BaAu<sub>2</sub>SiS<sub>4</sub> (I222, #23) by r2SCAN+rVV10 shifted to the HSE06 gap => refractive index at 589 nm (along a) 2.70, refractive index at 589 nm (along b) 2.64, refractive index at 589 nm (along c) 2.66
KCu<sub>2</sub>TaSe<sub>4</sub> (Ama2, #40) by r2SCAN+rVV10 shifted to the HSE06 gap => refractive index at 589 nm (along a) 2.67, refractive index at 589 nm (along b) 2.68, refractive index at 589 nm (along c) 2.76